Simulation summary

| Crystal | Symmetry | System | Theory | Work function Φ [eV] |
|---|---|---|---|---|
| AlB2-type holmium diboride | - | (10-10) surface plane, Ho-terminated, with B beneath | r2SCAN | 2.80 |
| SrHgPb | P63mc, hexagonal | (0001) surface plane, terminated by a half layer of Sr, with Hg beneath | r2SCAN | 2.45 |
| Th6Mn23-type Zr6Fe23 | Fm-3m, cubic | (110) surface plane, terminated by a half layer of Fe, with 2 Zr beneath | r2SCAN | 4.03 |
| Ni5Pt | C2/m, monoclinic | (110) surface plane, Ni-terminated, with Ni, Ni and Pt beneath | r2SCAN | 4.39 |
| Sc4AsS3 | I4/mmm | (100) surface, ending in Sc4AsS3 over Sc4AsS3 | r2SCAN | 2.95 |
| HfRh4Zn2Ga | P4/mmm, tetragonal | (001) surface plane, terminated by 2 Rh, with HfZn beneath | r2SCAN | 4.26 |
| CrCoP | Pnma, orthorhombic | (210) surface plane, P-terminated, with Cr beneath | r2SCAN | 4.65 |
| Hf8C4N | R-3m, rhombohedral | (01-12) surface plane, Hf4C2-terminated, with Hf4C2N beneath | r2SCAN | 3.64 |
| Y3ScIn12 | P4/mmm, tetragonal | (001) surface plane, terminated by 2 In, with ScIn beneath | r2SCAN | 4.25 |
| NdCr4Al8 | I4/mmm | (100) surface, ending in NdAl4 over Al | r2SCAN | 4.13 |
| chromium tetraboride (CrB4) | Pnnm, orthorhombic | (100) surface plane, B-terminated, with B and B beneath | r2SCAN | 4.43 |
| Sc4PtZn2Ga | R-3m, rhombohedral | (10-11) surface plane, Ga-terminated, with Sc beneath | r2SCAN | 3.90 |
| stage-1 EuC6 | - | (0001) surface plane, Eu-terminated, with 6 C beneath | r2SCAN | 2.88 |
| UAu2Al | Pnma, orthorhombic | (100) surface plane, terminated by 2 Au, with Al beneath | r2SCAN | 4.33 |
| RhTaO4 | I41md, tetragonal | (100) surface plane, O-terminated, with RhTaO2 beneath | r2SCAN | 6.21 |
| BiScO4 | Cmmm, orthorhombic | (100) surface plane, O-terminated, with BiScO2 beneath | r2SCAN | 7.38 |